Q: What does PBE give for Cd2InSbS4Br2 (Cm)?
A: The average distance from Sb to its 5 nearest neighbors is 2.737 Å and the average distance from In to its 5 nearest neighbors is 2.671 Å.